DFT results

formula  case  theory  ²⁷Al quadrupolar coupling constant [MHz]  Voronoi spin population of the atom [electrons]
w-aluminum nitride  nearest-neighbor Sc_Al–Zr_Al pair, charge -1, spin 1, about Cs symmetry, nucleus: Al with 4 N at 1.84 to 1.90 Å, 3.19 Å from the atom with the most spin, mean of 2 alike  PBEsol on HSE06 geometries  -2.91  0.009